Computed values

crystal & system & functional & remark & r_min(F–Ta), charge state q = +3 [angstrom] & r_min(F–Ta), charge state q = +2 [angstrom] & r_min(F–Ta), charge state q = +1 [angstrom] \\
\hline
B-tantalum(V) oxide & fluorine interstitial (F_i) & HSE06 hybrid DFT & the guest may have taken a host atom's site & 1.96 & 1.95 & 1.97 \\